crystal	symmetry	system	functional	magnetic moment [μB per atom]
Ti2Fe3Pt4	C2/m	(001) surface, 7.7 Å film	HISS	1.17
MnCrPt6	P4/mmm	-	r2SCAN meta-GGA	0.94
chromium tantalum niobium carbide (Cr$_{2}$TaNbC$_{4}$)	#166	-	HISS	0.68
MnVSb$_{2}$O$_{8}$	#65	-	r2SCAN meta-GGA	0.50
Zr-Fe-Cu compound Zr$_{4}$FeCu$_{3}$	#123	-	HSE03	0.26
vanadium silver telluride (V$_{4}$AgTe$_{8}$)	#216	(001)-oriented surface, t$_{film}$ = 10.9 Å	r2SCAN meta-GGA	0.50
TlNi3O6	C2/m	(010) surface, 16.9 Å film	r²SCAN+rVV10	0.10
Mg-V-Rh compound Mg$_{3}$VRh$_{4}$	#123	(110)-oriented surface, t$_{film}$ = 4.3 Å	DFT-LDA	0.00
Ir-Co-Ni compound IrCo$_{3}$Ni	#8	-	HSE06 hybrid DFT	1.50
calcium manganese rhodium phosphide (CaMnRhP$_{2}$)	#119	(100)-oriented surface, t$_{film}$ = 7.9 Å	r2SCAN meta-GGA	0.63
HoCu2Si2	I4/mmm	-	DFT (PBEsol)	0.73
barium titanium nickel arsenide (BaTiNiAs$_{2}$)	#119	(100)-oriented surface, t$_{film}$ = 10.0 Å	r2SCAN meta-GGA	0.13
Co-Pd-Ni compound Co$_{3}$Pd$_{3}$Ni	#160	(11$\bar{2}$0)-oriented surface, t$_{film}$ = 6.5 Å	vdW-DF2	1.01
Co-Pd compound CoPd$_{8}$	#139	-	r2SCAN meta-GGA	0.57
PuSb (plutonium monoantimonide)	#225	(001)-oriented surface, t$_{film}$ = 6.1 Å	DFT (PBEsol)	2.53
Ba$_{2}$HoNbO$_{6}$ (barium holmium niobate)	#225	(110)-oriented surface, t$_{film}$ = 8.9 Å	HSE06 hybrid DFT	0.40